Calculated properties

With PBEsol (partly with r2SCAN force constants) + T-matrix, we obtain for an O dopant on a N site in β-Si3N4 (2c (on the threefold axis) N site, charge -1) (remark: not checked against measurements; the defect's scattering is probably a little low; a weak resonance can come from the cell's size; this method makes the pure crystal's conductivity far too high) a phonon frequency at the scattering resonance of 5.1 THz.

Calculations on a surface Mo atom (bonded to 2 O and 10 Mo, and to Cl of the adsorbate; 1.1 Å below the adsorbate-free surface's top heavy atom; one of 2 alike) beside reacted Si2Cl6 (split into Cl4Si2 (on O) and 2 × Cl (on Mo)) on Mo(110)-(2×1) with 0.5 ML of O in threefold hollow sites (coverage 0.89 per nm²) with r2SCAN on r2SCAN+rVV10 geometries (remark: other products may be lower) yield a ground-state Bader charge of Mo of 0.74 e and a Bader charge on Mo in the core-hole state, including the charge of the hole of 0.27 e.

Calculations on monoclinic HfO2 (P21/c) (clamped to the polar phase's (111) plane at -3% biaxial strain, in its own lowest orientation) with r2SCAN+rVV10 (remark: not checked against measurements; the monoclinic phase is strongly distorted) yield a ΔE relative to the polar Pca2_1 film of -11.6 meV per formula unit.

Calculations on the transition state for the gas-phase protolysis reaction Al(CH3)2Cl + N2H4 → Al(NH2NH)(CH3)Cl + CH4 (singlet path) with ωB97X-D3(BJ) yield a breaking Al–C bond length of 2.14 Å, a Mayer bond order (MBO) of the Al–C bond being broken of 0.62, a breaking H–N bond length of 1.35 Å, a Mayer bond order (MBO) of the H–N bond being broken of 0.36, a length of the forming Al–N bond of 1.91 Å and a Mayer bond order of the forming Al-N bond of 0.74.

Calculations on the reaction Ru(Me-amd)(CO)* → Ru(CO)* + Me-amd* on Ru(0001) precovered with 9.8 O per nm² (1.02 nm² cell, Me-amd: N,N'-dimethylacetamidinate) with rev-vdW-DF2 (remark: this method missed its lab check on clean surfaces' barriers; DFT didn't follow the whole path; it binds differently on the clean surface) yield a change in transition-state energy from the clean surface, with both energies relative to the gas of 2.11 eV.

Calculations on a pair of neutral Be and Te atoms in vacuum (lowest electronic state found, classical scattering by the repulsive part of the potential, by centre-of-mass energy) with scalar-relativistic CCSD(T) (remark: not checked against measurements) yield a diffusion cross-section Q⁽¹⁾ at E = 100 eV of 2.56 Å², a diffusion cross-section Q⁽¹⁾ at E = 300 eV of 1.38 Å², a diffusion cross-section Q⁽¹⁾ at E = 1000 eV of 0.614 Å² and a diffusion cross-section Q⁽¹⁾ at E = 3000 eV of 0.252 Å².

Calculations on splitting of surface-bound SiI3OC(CH3)(CHC(CH3)(O)) into acac* and SiI3* on the Ni/Si-terminated (111) facet of NiSi (acac: acetylacetonate) with r2SCAN+rVV10//rev-vdW-DF2 (remark: the same calculation in rev-vdW-DF2 missed its lab check; only an estimate, as no saddle converged) yield an ETS − E(gas-phase reactant) of -1.95 eV.

With transition-state theory on rev-vdW-DF2 on r2SCAN+rVV10 geometries, we obtain for one H2O molecule in amorphous SiBCN with 8% H (modelled as Si28B24N54C8H10) (remark: not checked against measurements; the glass is a bond-switching model; for the intact gas, which may also react with the glass; may be too low, as a cell with no path isn't counted; uncertain by an order of magnitude or more; a real film may be far more permeable; in some cells what the saddle joins is unconfirmed, or the barrier is only a lower bound for its path, or a lower path may be missing, or the gas only turns or shifts at the saddle) a log10 permeability in mol/(m s Pa) at 200 °C (dilute-gas limit, median of 4 cells) of -20.7 and a log10 permeability in mol/(m s Pa) at 400 °C (dilute-gas limit, median of 4 cells) of -19.2.

Calculations on a Ga atom (neighbours O at 1.81, 1.84, 1.85 and 1.86 Å; nearest metal Ga at 3.05 Å; 4.64 Å from the defect) at an O vacancy (charge +1; the missing O was bonded to 2 Ga and 1 Zn; nearest metals Zn at 1.5 Å, Ga at 1.8 Å, Ga at 3.0 Å, Ga at 3.1 Å and Ga at 3.3 Å) in amorphous gallium-zinc oxide (1:1 Ga:Zn) with HSE06 on r2SCAN geometries (remark: a learned potential made the glass; this form is never the stable one in HSE06) yield a l = 0 component of the spin population in the atom's PAW augmentation sphere of 0.001 electrons, a p contribution to the atom's net spin in its projector augmented-wave (PAW) sphere of 0.002 electrons and a d component of the site-projected spin magnetisation (PAW sphere) of 0.000 electrons.

With HSE06, we obtain for a N interstitial in c-BN (in its lowest form at each charge) (remark: not checked against measurements) a relaxation volume for q = -1, EF at the VBM of 11.4 Å³, a defect relaxation volume in charge state -1 at EF = E_CBM of 10.8 Å³, a (dE_f/dε_∥)_min over orientations, (001) biaxial strain, tension positive, q = -1, EF = E_VBM of -600 meV/%, an upper bound over defect orientations of the formation energy change per unit tensile biaxial strain in the (001) plane, charge -1, Fermi level at VBM of -142 meV/%, a minimum ∂E_form/∂ε over orientations, uniaxial tension along [110] with lateral relaxation, charge state -1, Fermi level at Ev of -303 meV/% and a max. dE_f/dε over orientations (uniaxial stress ∥ [110], tensile ε > 0, q = -1, EF = E_VBM) of -72 meV/%.

Calculations on the reaction Ga-O-H* + Hf(NMe2)4 → Ga-O-Hf(NMe2)3* + HNMe2 (next cycle's ligand exchange; following O-H* + GaMe3 → O-GaMe2* + CH4 and then O-GaMe2* + H2O → O-GaMe(OH)* + CH4 and then O-GaMe(OH)* + H2O → O-Ga(OH)2* + CH4; the grafted Ga is bonded to one O and one OH of the surface) on low-cristobalite SiO2(101) with 4.9 single silanol groups per square nanometre (1.63 nm² cell) with RPBE//r2SCAN+rVV10 (remark: not checked against measurements) yield an E(separated products, best site found) − E(separated reactants) of -0.75 eV.

Calculations on Al2O3/GaN(0001) interface with a nearby oxygen vacancy (1.1 Å into the amorphous Al2O3 from interface 2, the N face, (000-1), of GaN against Al2O3, at a site bonded to 3 Al) with TASK (remark: one site in one model; one charge is only metastable; the glass itself may hold the carrier; the defect moves or rebonds away from this site; not converged with the cell's size; the same calculation in HSE06 missed its lab check) yield an ε(-1/-2) − E_VBM, GaN of 3.79 eV.

With r2SCAN+rVV10, we obtain for the ligand transfer F* + Si(CH3)4 → CH3* + SiF(CH3)3, which hands CH3 to a top Al atom (originally bonded to 6 F) on α-AlF3(01-12) at its sixfold site (1.92 nm² cell) a C-Al separation at the saddle point (bond formed in the reaction) of 2.01 Å, a Si-F separation at the saddle point (bond formed in the reaction) of 2.42 Å, a silicon-carbon distance in the transition-state geometry, for the bond that breaks of 2.68 Å, a F-Al interatomic distance at the saddle point, shorter of two bonds the reaction breaks of 1.69 Å, a F-Al interatomic distance at the saddle point, longer of two bonds the reaction breaks of 4.17 Å and a lower bound on the imaginary frequency of the transition state of 97 cm-1.

Calculations on the gas-phase reaction Ru(EtCp)(dmpd) + HF → Ru(EtCp)F + Hdmpd (dmpd: 2,4-dimethylpentadienyl) with PBE0-D3(BJ) (remark: not checked against measurements; the saddle lies below the separated products; the barrier from the reactants' complex may be much higher) yield a ΔH^‡ at 298 K for one step, referenced to isolated reactants of 66.1 kJ mol⁻¹ and a ΔS‡ (298 K, 1 bar), one step, relative to separated reactants of -143 J/(mol K).

With HISS, we obtain for interstitial H near the interface of ZrO2/SiO2 on Si(001) (1.7 Å into the amorphous SiO2 from interface 1, the upper (001) face of Si against SiO2, bonded to 1 O at charge +1, bonded to 1 Si at charge -1, Fermi level at the VBM of Si, against H2 molecules) (remark: one site in one model; not converged with the cell's size; its depth differs with its charge; not checked against measurements) a formation energy of the defect with charge q = -1 of 2.15 eV.

Calculations on the reaction RuCp2 → C10H9Ru* + H* (by C-H scission, on the surface's metal atoms; RuCp2 = bis(cyclopentadienyl)ruthenium) at a full inhibitor layer of trimethoxy(propyl)silane (bound by Si(nPr)(OMe)3 → SiC5H13O2* + CH3O*; 1.7 per nm²), less one molecule per cell, on bare TiN(100) (1.78 nm² cell, gas at 10 Pa) with transition-state theory on optB88-vdW//r2SCAN+rVV10 (remark: not checked against measurements; from a constrained structure, not a true saddle; with estimated vibrations) yield an Arrhenius activation energy referenced to the adsorbed state at 250 °C of 0.59 eV, a base-10 logarithm of the unimolecular rate constant from the adsorbed state in s⁻¹ at 250 °C of 7.0 and a log10 of the reaction probability at 250 °C of -0.8.

Calculations on a short-circuited TaN(111)/Al0.75Y0.25N(0001)/TaN(111) capacitor with a wurtzite film and N-terminated electrodes (8 cation planes thick, ordered alloy with zigzag chains of the rarer cation, rock-salt TaN strained to fit the film, abrupt single-domain model) with PBEsol on r2SCAN+rVV10 geometries (remark: the same calculation in HSE06 missed its lab check; the electrode is strained by up to 7.8%; an electrode reconstructed) yield a Schottky barrier for electrons ΦBn (P away from the contact) of 0.80 eV, an n-type SBH (polarization into the interface) of 1.06 eV, a p-type SBH (polarization away from the interface) of 1.89 eV and a Φp (P pointing toward the interface) of 1.63 eV.

With r2SCAN ΔSCF on r2SCAN+rVV10 geometries, we obtain for an O atom (in C7H6O; bonded to C, and to Si of the surface) of reacted benzaldehyde (inserted into a surface Si-Si bond) on Si(100)-2×1 surface saturated with H–Si–Si–OH dimers, all oriented the same way within a row (coverage 0.85 per nm²) (remark: its lab check passed, but had no case like this; other products may be lower) an O 1s binding energy (referenced to the vacuum level of the adsorbate-free surface, calibrated to one measured line) of 536.15 eV.

Calculations on CH3Cl(ads) on CoSi2(111) with Si termination with optB88-vdW//rev-vdW-DF2 (remark: the same calculation in rev-vdW-DF2 missed its lab check) yield an adsorption energy, with more negative values meaning stronger binding of -0.33 eV and a formation energy referenced to gas-phase CH4, HCl and H2 of 0.49 eV.

With ωB97M-V//ωB97X-D3(BJ), we obtain for gaseous RhCl (name: rhodium monochloride) (remark: not checked against measurements) an ionisation energy (vertical) of 9.14 eV and an adiabatic ionization energy of 9.02 eV.

Calculations on an In atom (bonded to 5 O; 3.88 Å from the defect) at interstitial H (charge -1; as H on metal; nearest metals In at 1.7 Å, In at 2.2 Å, Zn at 2.3 Å, Zn at 3.4 Å and In at 3.5 Å) in amorphous In-Ga-Zn oxide (In:Ga:Zn = 10:1:1) with LAK on r2SCAN geometries (remark: such values missed their lab check, which had only other elements; a learned potential made the glass; usually not the lowest form at this charge; includes a lasting rearrangement of the glass; the sign means little, as η is near 1) yield an indium-115 quadrupolar coupling C_Q of -76 MHz.

With r²SCAN, we obtain for the 13 O atoms (those within 4 Å of the defect) at interstitial H (charge -1; as H on metal; nearest metals Ga at 1.5 Å, Ga at 1.9 Å, Ga at 2.9 Å, Ga at 3.2 Å and Ga at 3.3 Å) in amorphous Ga2O3 (remark: not checked against measurements; a learned potential made the glass; usually not the lowest form at this charge; without the cell's charged background, about 0.2 eV higher per unit of positive charge) a mean O 1s ΔBE (initial state, same atoms, defective minus defect-free) of -0.15 eV.

Calculations on the Si(NH2)F2-NHSiH3 + H2O reaction in aqueous solution (Si–N cleavage, silicon nitride cluster model) (3 further explicit waters, in pure water, associative path) with PBE0-D3(BJ)/SMD//B3LYP-D4 (remark: this method missed its lab check) yield a Gibbs energy change from the isolated reactants to the fourth transition state (silicon–oxygen bond formation) at 25 °C of 15.6 kJ mol⁻¹, a relative Gibbs energy of intermediate 4 (adduct, 25 °C, separated reactants taken as zero) of 6.4 kJ mol⁻¹, a relative Gibbs free energy of TS5 (2 H transfers, 25 °C, separated reactants = 0) of 19.8 kJ mol⁻¹, a G(fifth intermediate, adduct) − G(separated reactants) at 25 °C of -38.9 kJ mol⁻¹, a ΔG(TS6, Si–N cleavage) vs. separated reactants at 25 °C of -17.5 kJ mol⁻¹ and a ΔG(separated reactants → product complex) at 25 °C of -55.6 kJ mol⁻¹.

Calculations on an O atom (bonded to 4 In; 4.00 Å from the defect) at interstitial H (charge -1; as H on metal; nearest metals In at 1.8 Å, In at 1.9 Å, Zn at 3.1 Å, In at 3.3 Å and Ga at 3.3 Å) in amorphous In-Ga-Zn oxide (In:Ga:Zn = 4:1:1) with LAK on r2SCAN geometries (remark: such values missed their lab check; a learned potential made the glass; usually not the lowest form at this charge) yield a C_Q (e²qQ/h) of ¹⁷O of -1.77 MHz.